First-principles data

Na4PbO4 (P-1), (101) surface / r²SCAN / surface energy γ 0.50 J/m²